Calculated properties

[r2SCAN+rVV10] methylated a-SiO2 slab modeling SiOCH, bearing 2.8 Si-CH3 groups and 1.4 OH groups per nm², reaction [C2H2O2]H* + RuO4 → [C2H2O2]ORuO2(OH)* at a full inhibitor layer of acetic acid (bound by AcOH + OH* → C2H3O2* + H2O; 0.7 per nm²), 1.45 nm² supercell (remark: one patch of a glass that a learned potential made; the slab may have a lower form): dTS(H–O), reacting atoms = 1.09 angstrom, dTS(C–O), reacting atoms = 2.32 angstrom, dTS(C–H), reacting atoms = 1.54 angstrom
[r2SCAN+rVV10] amorphous Si3N4 with 4.3 NH2 and 4.3 NH per nm², reaction [C5H8O2]H* + RuO4 → [C5H8O2]ORuO2(OH)* at a full inhibitor layer of pivalic acid (bound by tBuCOOH + NH2* → C5H9O2* + NH3; 3.4 per nm²), less one molecule per cell,, 1.16 nm² cell (remark: an unconfirmed saddle; one patch of a glass that a learned potential made; the slab has a lower form): dTS(H–O), reacting atoms = 1.13 angstrom, dTS(C–O), reacting atoms = 2.36 angstrom, dTS(C–H), reacting atoms = 1.45 angstrom
[r2SCAN+rVV10] native copper oxide modeled as Cu2O(100) with 5.6 bridging OH nm⁻², reaction Ru(EtCp)2 → C14H17Ru* + H* (by C-H scission, and then H2O leaves to the gas; Ru(EtCp)2 = bis(ethylcyclopentadienyl)ruthenium) at a full inhibitor layer of aniline (bound by aniline + OH* → C6H6N* + H2O; 4.2 per nm²), less one molecule per cell,, 1.43 nm² supercell (remark: an unconfirmed saddle): dTS(H–O), reacting atoms = 1.30 angstrom, dTS(C–Cu), reacting atoms = 1.94 angstrom, dTS(C–H), reacting atoms = 1.38 angstrom, dTS(O–Cu), reacting atoms = 2.73 angstrom
[r2SCAN+rVV10] amorphous Ta2O5 with 4.7×10¹⁴ OH/cm², reaction O-H* + MoO2Cl2 → O-MoOCl2(OH)* at a full inhibitor layer of bis(dimethylamino)dimethylsilane (bound by SiMe2(NMe2)2 + H* → SiC4H12N* + C2H7N; 3.1 per nm²), less one molecule per cell,, 1.27 nm² supercell (remark: one patch of a glass that a learned potential made; other bonds change too; the slab has a lower form): TS H···O distance, shorter reacting contact = 1.18 angstrom, longer reacting H-O distance at the transition state = 1.25 angstrom, dTS(Mo–O), reacting atoms = 2.11 angstrom